DFT results

* L12 TiPd3 (Pm-3m), -2.4% biaxial strain in the (111) plane: r²SCAN strain energy 23.01 meV atom⁻¹, avg. in-plane stress (+ = tension) -11.08 GPa